DFT results

PBEsol gives Hf substituting for Zr (next to 12 Co and 4 Zr) in trigonal Co8InZr3 in P3m1, No. 156 (with 11.1% hafnium) a mean density of states in a window of roughly ±0.4 eV centred on EF of 1.261 states/eV per atom, a spin polarization P close to the Fermi level of -23.97 %, a M_tot per cell of 13.55 μ_B and a largest local magnetic moment (spin contribution) of 0.765 μ_B.

v2-sregTM predicts that a neutral Nb-on-Ni antisite in Nb6RhNi in Pm-3 (32-atom cell) has a mean density of states in a window of roughly ±0.4 eV centred on EF of 0.956 states/eV per atom.

r²SCAN+rVV10 gives monoclinic Co17Mo6Sc in C2, No. 5 a mean density of states in a window of roughly ±0.4 eV centred on EF of 0.954 states/eV per atom.

HISS predicts that La substituting for Nb in beta-Nb2C in P-31m (16.7% La) has a mean density of states in a window of roughly ±0.4 eV centred on EF of 0.399 states/eV per atom.

HSE06 predicts that tetragonal CaSbSn2 in P4/mmm, No. 123 has a mean density of states in a window of roughly ±0.4 eV centred on EF of 0.444 states/eV per atom.

LDA gives the neutral N interstitial in orthorhombic Ag3Yb5 in Fmmm, No. 69 (calculated in a cell of 32 atoms) a mean density of states in a window of roughly ±0.4 eV centred on EF of 0.523 states/eV per atom.

PBEsol gives monoclinic HfRuSi2Zr in C2/m, No. 12 a mean density of states in a window of roughly ±0.4 eV centred on EF of 0.503 states/eV per atom.

PBEsol predicts that rhombohedral ordered Sn0.125Ge0.875 in R3, No. 146 has a mean density of states in a window of roughly ±0.4 eV centred on EF of 0.263 states/eV per atom.

optB88-vdW predicts that Mg12In3Ga in P4/mmm (remark: doubtful) has a mean density of states in a window of roughly ±0.4 eV centred on EF of 0.354 states/eV per atom.

AM05 predicts that tetragonal SnTi2 in I4/mmm, No. 139 has a mean density of states in a window of roughly ±0.4 eV centred on EF of 1.034 states/eV per atom.

r²SCAN-L gives PtAgCuAl9 in P4mm a mean density of states in a window of roughly ±0.4 eV centred on EF of 0.301 states/eV per atom.

r²SCAN+rVV10+SOC gives Ca substituting for Y in tetragonal NiRuY2 in P4/mmm, No. 123 (1 out of 16) a mean density of states in a window of roughly ±0.4 eV centred on EF of 0.426 states/eV per atom.

vdW-DF2 predicts that Au6Ag15Zn10Ni2 in Cm (close pair) has a mean density of states in a window of roughly ±0.4 eV centred on EF of 0.346 states/eV per atom.

PBEsol predicts that Ba substituting for Sr in Sr4BiP2 in I-42d (1 in 16) has a mean density of states in a window of roughly ±0.4 eV centred on EF of 0.734 states/eV per atom.

HSE06 gives Sn substituting for In (site 1 of 5) in In5AlN4As2 in P3m1 (1 in 15) a mean density of states in a window of roughly ±0.4 eV centred on EF of 0.105 states/eV per atom.

r2SCAN gives Mn substituting for Ru in SrRuNiO6 in P312 (12.5% Mn) a mean density of states in a window of roughly ±0.4 eV centred on EF of 0.317 states/eV per atom, a spin polarization P close to the Fermi level of 90.95 %, a M_tot per cell of 15 μ_B and a largest local magnetic moment (spin contribution) of 2.236 μ_B.

WC predicts that vanadium dioxide(R) has a mean density of states in a window of roughly ±0.4 eV centred on EF of 0.563 states/eV per atom, a spin polarization P close to the Fermi level of 75.02 % and a largest local magnetic moment (spin contribution) of 0.987 μ_B.

PBEsol predicts that Co substituting for Ge (8-fold site) in orthorhombic Ca5Ge3O in Fmmm, No. 69 (1 out of 12) has a mean density of states in a window of roughly ±0.4 eV centred on EF of 0.578 states/eV per atom, a spin polarization P close to the Fermi level of -15.63 %, a M_tot per cell of 1.831 μ_B and a largest local magnetic moment (spin contribution) of 1.677 μ_B.

vdW-DF2 predicts that hexagonal Fe2Mo in P63/mmc, No. 194 has a mean density of states in a window of roughly ±0.4 eV centred on EF of 1.300 states/eV per atom, a spin polarization P close to the Fermi level of 7.65 % and a largest local magnetic moment (spin contribution) of 0.912 μ_B.

r²SCAN+D3(BJ) predicts that V4C2Si in Cmcm has a mean density of states in a window of roughly ±0.4 eV centred on EF of 0.561 states/eV per atom.

r2SCAN gives P substituting for N (site 1 of 4) in HfNbCN in P4mm (25% P) a mean density of states in a window of roughly ±0.4 eV centred on EF of 0.327 states/eV per atom.

r2SCAN gives Ti substituting for Ta in rhombohedral C2HfTa in R-3m, No. 166 (1 out of 7) a mean density of states in a window of roughly ±0.4 eV centred on EF of 0.253 states/eV per atom.

SOGGA gives Co substituting for Pt (site 2 of 3) in rhombohedral La3Pt4 in R-3, No. 148 (1 out of 16) a mean density of states in a window of roughly ±0.4 eV centred on EF of 0.513 states/eV per atom.

HSE06 predicts that a neutral Ag-on-Zn antisite in tetragonal Ag9AlZn2 in P4/mmm, No. 123 (calculated in a cell of 24 atoms) has a mean density of states in a window of roughly ±0.4 eV centred on EF of 0.240 states/eV per atom.

r²SCAN+SOC gives monoclinic Al6GaHf4Zn5 in Cm, No. 8 (near configuration) (remark: doubtful: the average over energy may be far from the value at the Fermi level itself, and can even change the other way) a mean density of states in a window of roughly ±0.4 eV centred on EF of 0.259 states/eV per atom.

HSE06+D3(BJ) gives monoclinic ordered Zr0.25Ti0.75Te3 in Cm, No. 8 a mean density of states in a window of roughly ±0.4 eV centred on EF of 0.239 states/eV per atom.

HSE06 predicts that Zn substituting for Al in Ce3AlC in Pm-3m (1 in 8) has a mean density of states in a window of roughly ±0.4 eV centred on EF of 0.621 states/eV per atom, a spin polarization P close to the Fermi level of 12.01 % and a largest local magnetic moment (spin contribution) of 0.883 μ_B.

HSE06 predicts that Ti substituting for Nb in NbS in P-3m1 (1 in 18) has a mean density of states in a window of roughly ±0.4 eV centred on EF of 0.494 states/eV per atom.

r²SCAN+rVV10 predicts that rhombohedral Ga4RhRu2Sc in R-3m, No. 166 has a mean density of states in a window of roughly ±0.4 eV centred on EF of 0.327 states/eV per atom.

LDA predicts that tetragonal ordered BaMg0.5Zn1.5Si2 in P-4m2, No. 115 has a mean density of states in a window of roughly ±0.4 eV centred on EF of 0.253 states/eV per atom.

HSE12s gives Y6Ge2SbSe3 in P-1 a mean density of states in a window of roughly ±0.4 eV centred on EF of 0.191 states/eV per atom.

PBEsol gives Co substituting for Pt in Y5Pt2Ag in Fmmm (1 in 8) a mean density of states in a window of roughly ±0.4 eV centred on EF of 1.024 states/eV per atom.